* Hg4S3Te (Cm), at 4 GPa: HSE theoretical lowest direct bandgap 0.309 eV
* double perovskite Cs<sub>2</sub>NaScCl<sub>6</sub>: GGA-PBE cell volume per atom 30.6 Å³ per atom
* Mo<sub>2</sub>IrCo (P3m1), (0001) in-plane biaxial strain of -0.5%: PET-OMat-S (machine-learned potential) E<sub>strained</sub> − E<sub>unstrained</sub> 1.019 meV/atom, half-trace of the in-plane stress tensor (compression negative) -2.304 GPa
* CsMnCl<sub>3</sub> (R-3m): WC (remark: not the ground state; doubtful: it includes the strain energy of another functional's geometry) enthalpy of formation -1.49 eV/atom [expt.: formation enthalpy -1.984 eV/atom (CsMnCl3-I, rhombohedral, 298 K, solution calorimetry)]